crystal & system & theory & remark & result \\
\hline
a free-standing (0001) film of 6 cation layers cut from layered hexagonal (P63/mmc) AlN & indexed on a 3.3 × 3.3 × 4.1 Å cell, bare & r²SCAN+rVV10 & not checked against measurements & ECoN in cation layer 1 from the surface (mean of both sides) 3.9; ECoN in cation layer 2 from the surface (mean of both sides) 4.6; ECoN in cation layer 3 from the surface (mean of both sides) 4.7 \\
gas-phase ion-pair production with cation rearrangement (e⁻ + B(CF$_3$)$_3$ → B(CF$_3$)$_2$⁺ + CF$_3$⁻ + e⁻) & - & PBE0-D3(BJ)//ωB97X-D3(BJ) & not checked against measurements & thermochemical onset at 0 K 8.43 eV \\
N$_2$O-adsorbed hydroxylated bixbyite In$_2$O$_3$ (111) surface, 3.4 bridging OH groups/nm² & coverage 0.56 × 10¹⁴ cm⁻², molecular state & r²SCAN+rVV10 & - & min. d(O–In), adsorbate O to surface In 2.74 Å; largest change in N-N bond length on adsorption -0.004 Å; largest adsorption-induced change in N-O bond length 0.003 Å \\
polar orthorhombic (Pca21) HfO2 with In on 12.5% of the cation sites and Nb on 12.5% of the cation sites & stress-free, one quasi-random Hf24In4Nb4O64 cell, uniform polarization reversal through the tetragonal structure & r²SCAN+rVV10 & this method missed its lab check; the tetragonal structure is no minimum here, so the path may pass by others; real films switch at far lower fields & intrinsic coercive field for forward switching, from the steepest slope of the energy path 13.3 MV/cm; intrinsic coercive field for backward switching, from the steepest slope of the energy path 14.0 MV/cm \\